First-principles data

Calculations on antimony(III) selenide (space group P-3m1) with rev-vdW-DF2 yield a c$_{44}$ of 9.62 GPa and a polycrystalline Poisson's ratio ν (Hill average) of 0.298.
With r2SCAN, we obtain for orthorhombic AgCNS (space group Pnnm) a conduction-band effective mass of 0.82 m_0.
With HSE06, we obtain for Hf$_{2}$ZrSnO$_{8}$ (space group P-42m) an absorption edge at α = 10 μm⁻¹ of 6.005 eV, a power reflection coefficient at 589 nm of 12.67 %, a real refractive index (589 nm) of 2.106, an imaginary part of the refractive index at 589 nm of 0.000, a real refractive index (193 nm) of 2.773 and an imaginary part of the refractive index at 193 nm of 0.353.
With v2-sregTM, we obtain for LiRhSe$_{2}$ (space group R-3m) a calculated E$_{g}$ of 0.82 eV.
Calculations on CuWO$_{3}$F$_{2}$ (space group P2$_{1}$/m) (at 16 GPa) with PBEsol yield a maximum site-projected spin moment of 0.678 Bohr magnetons.
Calculations on C4H5BrClN3 (space group P-1) (+4.5% biaxial strain in the (001) plane) with r2SCAN+D3(BJ) (remark: doubtful) yield a conduction-band effective mass of 3.37 m_0.
With SevenNet-0 (machine-learned potential), we obtain for RbZrBr$_{3}$ (space group P6$_{3}$/mmc) (remark: without LO-TO splitting) a highest phonon wavenumber at q = 0 (without LO–TO splitting) of 186 cm^-1.
Calculations on Sc$_{4}$CdCu$_{2}$Zn (space group R-3m) with r2SCAN yield a N(E) within ~0.2 eV of E$_{F}$ of 0.713 states/eV per atom, a G$_{VRH}$ of 40.79 GPa, an aggregate Young's modulus Y (VRH) of 105.5 GPa, a c$_{11}$ of 150.2 GPa, a c$_{12}$ of 59.17 GPa and a c$_{13}$ of 47.42 GPa.
Calculations on CsAgGeF$_{6}$ (space group P312) with HSE06 yield a calculated direct band gap of 5.120 eV.
Calculations on C4H4N2O3 (space group P-1) (at 3 GPa) with DD-r2SCANH yield a calculated direct band gap of 5.065 eV.
Calculations on RhNi$_{3}$Cu$_{4}$ (space group I4/mmm) (at 15 GPa) with HSE06 yield a calculated E$_{g}$ of 0.00 eV.
Calculations on CsCl-type CdLa (space group Pm-3m) with PBEsol yield a ΔE$_{f}$ of -0.31 eV/atom.
Calculations on Fe$_{5}$NiSi$_{2}$ (space group P-4m2) with PBEsol yield a volumetric mass density of 7.660 g/cm³, an average nearest-neighbor distance of 2.388 Å, a unit-cell edge length a of 3.919 Å, a c of 5.563 Å and a mean distance between the nickel site and the 8 closest atoms of 2.413 Å.
With HSE06, we obtain for Ti2ZrMoS8 (space group P2/m) (-1.5% uniaxial strain along [100]) a magnetic moment of 0.17 μ_B/atom.
With HSE06, we obtain for Sc$_{3}$Ni$_{2}$Cu (space group P-3m1) (biaxially strained by -2.4% in the (0001) plane) a N(E) within ~0.4 eV of E$_{F}$ of 0.516 states/eV per atom, an elastic strain energy of 10.48 meV/atom and an average in-plane stress (tensile positive) of -4.270 GPa.
Calculations on CoRu$_{5}$Sn$_{6}$ (space group C2/m) with PBEsol yield a distance from ruthenium to the closest atom in its first coordination shell of 2.622 Å and a longest Ru–neighbour distance in the first coordination sphere of 2.868 Å.
With PET-OMat-S (machine-learned potential), we obtain for CaLaMg$_{4}$Cu$_{4}$ (space group P-1) (remark: without LO-TO splitting) a highest phonon wavenumber at q = 0 (without LO–TO splitting) of 244 cm^-1.
With r2SCAN+rVV10, we obtain for BScN$_{2}$ (space group P-3m1) a hole effective mass (harmonic mean over directions) of 0.601 m_0.
With HSE03, we obtain for FeAu2In (space group Pmmm) a magnetic moment of 0.00 μ_B/atom.
With WC, we obtain for MgCoPb (space group P4/nmm) (remark: doubtful: it includes the strain energy of another functional's geometry) a ΔE$_{f}$ of 0.07 eV/atom.
Calculations on RuIn$_{2}$ (space group I4/mcm) (same cell size and shape as RuSn$_{2}$) with r2SCAN yield a N(E) within ~0.4 eV of E$_{F}$ of 0.517 states/eV per atom, a G$_{VRH}$ of 66.29 GPa, an aggregate Young's modulus Y (VRH) of 152.7 GPa, a c$_{11}$ of 136.5 GPa, a c$_{12}$ of 73.71 GPa and a c$_{13}$ of 17.80 GPa.
Calculations on NbMoCdC (space group P-3m1) with PET-OMAD-S (machine-learned potential) yield a G$_{VRH}$ of 69.40 GPa, an aggregate Young's modulus Y (VRH) of 179.3 GPa, a c$_{11}$ of 248.3 GPa, a c$_{12}$ of 100.6 GPa, a c$_{13}$ of 95.72 GPa and a c$_{33}$ of 214.3 GPa.
With HSE06, we obtain for Ir$_{3}$Rh$_{5}$ (space group P4/mmm) a calculated E$_{g}$ of 0.00 eV.
Calculations on AsSeCl (space group P2$_{1}$/m) with r2SCAN+D3(BJ) yield an imaginary part of the refractive index at 193 nm of 2.103.
With PBEsol, we obtain for Sc$_{3}$InO (space group Pm-3m) (+1.5% uniaxial strain parallel to [111]) a volume per atom of 17.1 Å³ per atom.
With OFR2, we obtain for CoV (space group Pm-3m) a N(E) within ~0.2 eV of E$_{F}$ of 0.715 states/eV per atom, an average Fermi velocity of 2.822 10⁵ m/s, a spin polarization near the Fermi level of 71.57 % and a maximum site-projected spin moment of 1.303 Bohr magnetons.
Calculations on Ga5Al3N4As4 (space group R3m) with SevenNet-0 (machine-learned potential) yield a lowest ω$_{opt}$(Γ) (< 0 if imaginary) of 28.38 cm^-1.
With PET-OMat-S (machine-learned potential), we obtain for NiCuSn$_{2}$ (space group P2$_{1}$/m) a bulk modulus of 89 GPa.
With rev-vdW-DF2, we obtain for GaBN$_{2}$ (space group Pmma) a conduction-band effective mass of 0.48 m_0.
Calculations on La326 (space group I4/mmm) (at 2 GPa) with r2SCAN yield a N(E) within ~0.4 eV of E$_{F}$ of 0.192 states/eV per atom.
With PET-OMat-S (machine-learned potential), we obtain for Y$_{2}$ScInN (space group P4/mmm) a G$_{VRH}$ of 67.83 GPa, an aggregate Young's modulus Y (VRH) of 162.8 GPa, a c$_{11}$ of 183.2 GPa, a c$_{12}$ of 38.47 GPa, a c$_{13}$ of 49.95 GPa and a c$_{33}$ of 171.2 GPa.
With HSE06, we obtain for beta-aluminium titanate (-1% uniaxial strain parallel to [001]) a calculated E$_{g}$ of 4.69 eV.